{"compound": "diamond cubic Si", "system": "C substitutional paired with Ni at an interstitial site, charge state 0, Cs symmetry", "method": "HSE06 at r²SCAN's lattice", "remark": "further local modes may be missing", "average distance between the defect C and its 4 neighbouring Si atoms in a supercell of 64 lattice sites sampled at a single k-point [Å]": 2.011}